[transition-state theory on ωB97M-V//r2SCAN+rVV10] amorphous Al2O3 with 7.2 OH per 100 Å² of surface, reaction C3H7O* + H2 → iPrOH + H* at a full inhibitor layer of isopropanol (bound by iPrOH + OH* → C3H7O* + H2O; 3.6 per nm²), 1.11 nm² cell, gas at 10 Pa (remark: r2SCAN+rVV10 missed its lab check on layers' densities and losses; one patch of a glass that a learned potential made; the slab has a lower form): log10 of the net rate per site in s⁻¹, ignoring competing reactions (150 °C) = -22.1, log10 of the net rate per site in s⁻¹, ignoring competing reactions (250 °C) = -16.4, log10 of the net rate per site in s⁻¹, ignoring competing reactions (350 °C) = -12.6, log10 of the net rate per site in s⁻¹, ignoring competing reactions (450 °C) = -10.0
[transition-state theory on r2SCAN+rVV10] amorphous SiO2 with 4.1 OH per 100 Å² of surface, reaction [C4H9O3P]H* + HfI4 → [C4H9O3P]HfI3* + HI at a full inhibitor layer of butylphosphonic acid (bound by BuPO3H2 + OH* → PC4H10O3* + H2O; 3.4 per nm²), less one molecule per cell,, 1.45 nm² cell, gas at 10 Pa (remark: not checked against measurements; a chelated product may be lower; from a constrained structure, not a true saddle; one patch of a glass that a learned potential made; the products lie above the transition state; the slab has a lower form; with estimated vibrations): log10 of the net rate per site in s⁻¹, ignoring competing reactions (150 °C) = 3.3, log10 of the net rate per site in s⁻¹, ignoring competing reactions (250 °C) = 3.9, log10 of the net rate per site in s⁻¹, ignoring competing reactions (350 °C) = 3.9
[transition-state theory on r2SCAN+rVV10] amorphous HfO2 with 6.7 OH per 100 Å² of surface, reaction O-H* + Hf(OtBu)4 → O-Hf(OtBu)3* + tBuOH (Hf(OtBu)4 = tetrakis(tert-butoxo)hafnium) at a full inhibitor layer of bis(dimethylamino)dimethylsilane (bound by SiMe2(NMe2)2 + H* → SiC4H12N* + C2H7N; 1.7 per nm²), 1.19 nm² cell, gas at 10 Pa (remark: not checked against measurements; a higher saddle may lie on the way; a surface atom is drawn up, over an unknown barrier; an unconfirmed saddle; crowded by its periodic images; one patch of a glass that a learned potential made; with estimated vibrations): log10 of the net rate per site in s⁻¹, ignoring competing reactions (150 °C) = -12.3, log10 of the net rate per site in s⁻¹, ignoring competing reactions (250 °C) = -10.8, log10 of the net rate per site in s⁻¹, ignoring competing reactions (350 °C) = -9.7
[transition-state theory on optB88-vdW//r2SCAN+rVV10] bare W(110), reaction C6H6N* + NH3 → aniline + NH2* at a full inhibitor layer of aniline (bound by aniline → C6H6N* + ½ H2; 2.0 per nm²), 1.48 nm² cell, gas at 10 Pa (remark: r2SCAN+rVV10 missed its lab check on layers' densities and losses; a higher saddle may lie on the way; the reference surface relaxed to a lower form): log10 of the net rate per site in s⁻¹, ignoring competing reactions (150 °C) = -9.3, log10 of the net rate per site in s⁻¹, ignoring competing reactions (250 °C) = -6.1, log10 of the net rate per site in s⁻¹, ignoring competing reactions (350 °C) = -4.0, log10 of the net rate per site in s⁻¹, ignoring competing reactions (450 °C) = -2.5
[transition-state theory on rev-vdW-DF2//r2SCAN+rVV10] amorphous TiO2 (OH density 4.1 nm⁻²) bearing the surface product of Mo(CO)6 → Mo(CO)5* + CO, reaction Mo(CO)5* + H2 → Mo(CO)4(H2)* + CO, 1.46 nm² cell, gas at 10 Pa (remark: not checked against measurements; one patch of a glass that a learned potential made; the ligand could probably leave far faster unaided): log10 of the net rate per site in s⁻¹, ignoring competing reactions (150 °C) = -7.6, log10 of the net rate per site in s⁻¹, ignoring competing reactions (250 °C) = -4.9, log10 of the net rate per site in s⁻¹, ignoring competing reactions (350 °C) = -3.0, log10 of the net rate per site in s⁻¹, ignoring competing reactions (450 °C) = -1.7
[transition-state theory on optB88-vdW//r2SCAN+rVV10] Si(100)-(2×1), with one H on each dimer atom, reaction Si-H* + SiMe3(NMe2) → Si-SiMe3* + HNMe2 (SiMe3(NMe2) = (dimethylamino)trimethylsilane), 1.18 nm² cell, gas at 10 Pa (remark: r2SCAN+rVV10 missed its lab check on sticking probabilities): log10 of the net rate per site in s⁻¹, ignoring competing reactions (150 °C) = -11.9, log10 of the net rate per site in s⁻¹, ignoring competing reactions (250 °C) = -9.9, log10 of the net rate per site in s⁻¹, ignoring competing reactions (350 °C) = -8.6, log10 of the net rate per site in s⁻¹, ignoring competing reactions (450 °C) = -7.7
[transition-state theory on rev-vdW-DF2//r2SCAN+rVV10] clean (100)-oriented TiN surface, reaction [C5H9O2]* + MoO2Cl2 → Cl* + [C5H9O2]MoO2Cl* at a full inhibitor layer of pivalic acid (bound by tBuCOOH → C5H9O2* + ½ H2; 3.9 per nm²), 1.78 nm² cell, gas at 10 Pa (remark: not checked against measurements; from a constrained structure, not a true saddle; its electronic state is in doubt; the adsorbed precursor is ionized, so this holds only at about one per cell; the final products' energy is unknown; the reference layer relaxed to a lower form; with estimated vibrations): log10 of the net rate per site in s⁻¹, ignoring competing reactions (250 °C) = -33.1, log10 of the net rate per site in s⁻¹, ignoring competing reactions (400 °C) = -26.1, log10 of the net rate per site in s⁻¹, ignoring competing reactions (550 °C) = -21.7
[transition-state theory on optB88-vdW//r2SCAN+rVV10] clean (111) surface of copper, reaction Mo(MeCp)(CO)2(NO) → Mo(MeCp)(CO)(NO)* + CO* (Mo(MeCp)(CO)2(NO) = dicarbonyl(methylcyclopentadienyl)(nitrosyl)molybdenum), 0.88 nm² cell, gas at 10 Pa (remark: r2SCAN+rVV10 missed its lab check on sticking probabilities; a lower path may exist; the product can fall back, so it assumes a further step that takes 1 s; the saddle may be that of another motion; with estimated vibrations): log10 of the net rate per site in s⁻¹, ignoring competing reactions (150 °C) = 1.0, log10 of the net rate per site in s⁻¹, ignoring competing reactions (250 °C) = -2.0, log10 of the net rate per site in s⁻¹, ignoring competing reactions (350 °C) = -4.0, log10 of the net rate per site in s⁻¹, ignoring competing reactions (450 °C) = -5.4
[transition-state theory on optB88-vdW//r2SCAN+rVV10] a-Si3N4 slab terminated by NH2 (4.3 nm⁻²) and NH (4.3 nm⁻²), reaction [CHO2]* + MoCl5 → Cl* + [CHO2]MoCl4 at a full inhibitor layer of HCOOH (bound by HCOOH + NH2* → CHO2* + NH3; 4.3 per nm²), 1.16 nm² cell, gas at 10 Pa (remark: not checked against measurements; its edge-sharing tetrahedra may be unusually reactive; one patch of a glass that a learned potential made; the slab has a lower form; with estimated vibrations): log10 of the net rate per site in s⁻¹, ignoring competing reactions (250 °C) = -10.7, log10 of the net rate per site in s⁻¹, ignoring competing reactions (400 °C) = -8.5, log10 of the net rate per site in s⁻¹, ignoring competing reactions (550 °C) = -7.0
[transition-state theory on r2SCAN+rVV10] clean (0001) surface of ruthenium, reaction RuO4 → RuO3* + O* at a full inhibitor layer of (dimethylamino)trimethylsilane (bound by SiMe3(NMe2) → SiC5H14N* + ½ H2; 1.9 per nm²), 1.57 nm² cell, gas at 10 Pa (remark: not checked against measurements; from a constrained structure, not a true saddle; the inhibitors move aside, over an unknown barrier; with estimated vibrations): log10 of the net rate per site in s⁻¹, ignoring competing reactions (150 °C) = 4.3, log10 of the net rate per site in s⁻¹, ignoring competing reactions (250 °C) = 4.3, log10 of the net rate per site in s⁻¹, ignoring competing reactions (350 °C) = 4.2
[transition-state theory on HSE06-D3(BJ)//r2SCAN+rVV10] 4H-SiC(0001) with 1 ML of OH (one atop each surface Si), reaction O-H* + Ru(EtCp)2 → O-Ru(EtCp)* + EtCpH (Ru(EtCp)2 = bis(ethylcyclopentadienyl)ruthenium), 0.98 nm² cell, gas at 10 Pa (remark: r2SCAN+rVV10 missed its lab check on sticking probabilities; a higher saddle may lie on the way; crowded by its periodic images; on the hexagonally stacked one of this polytype's two terraces; the saddle covers only part of the step): log10 of the net rate per site in s⁻¹, ignoring competing reactions (150 °C) = -29.1, log10 of the net rate per site in s⁻¹, ignoring competing reactions (250 °C) = -24.0, log10 of the net rate per site in s⁻¹, ignoring competing reactions (350 °C) = -20.5, log10 of the net rate per site in s⁻¹, ignoring competing reactions (450 °C) = -17.9
[transition-state theory on rev-vdW-DF2//r2SCAN+rVV10] clean (110) surface of molybdenum, reaction C5HF6O2* + H2 → Hhfac + H* at a full inhibitor layer of hexafluoroacetylacetone (enol) (bound by Hhfac → C5HO2F6* + ½ H2; 2.6 per nm²), 1.54 nm² cell, gas at 10 Pa (remark: r2SCAN+rVV10 missed its lab check on layers' densities and losses; the loss may only thin the layer): log10 of the net rate per site in s⁻¹, ignoring competing reactions (150 °C) = -24.8, log10 of the net rate per site in s⁻¹, ignoring competing reactions (250 °C) = -16.2, log10 of the net rate per site in s⁻¹, ignoring competing reactions (350 °C) = -11.5, log10 of the net rate per site in s⁻¹, ignoring competing reactions (450 °C) = -8.5
[transition-state theory on r2SCAN+rVV10] OH-terminated a-WO3 (4.1 OH/nm²) as a model for tungsten native oxide, reaction O-H* + MoO2Br2 → O-MoO2Br* + HBr, 1.46 nm² cell, gas at 10 Pa (remark: this method missed its lab check on sticking probabilities; one patch of a glass that a learned potential made): log10 of the net rate per site in s⁻¹, ignoring competing reactions (150 °C) = 1.0, log10 of the net rate per site in s⁻¹, ignoring competing reactions (250 °C) = 0.5, log10 of the net rate per site in s⁻¹, ignoring competing reactions (350 °C) = 0.3, log10 of the net rate per site in s⁻¹, ignoring competing reactions (450 °C) = 0.1